Simulation summary

Compound & Space group & Functional & Result \\
\hline
NiPt$_{12}$O$_{16}$ & P$\bar{1}$ & r2SCAN+U & resistivity × MFP, worst axis 35.5 ×10⁻¹⁶ Ω m²; spin polarization P of the electric current 1 % \\
Mg$_7$Al$_{10}$ & R$\bar{3}$m & r2SCAN meta-GGA & resistivity × MFP, worst axis 17.9 ×10⁻¹⁶ Ω m² \\